Computed values

HSE06 gives Co2SbO6 (P-31m, #162) a theoretical band gap Eg of 0.00 eV.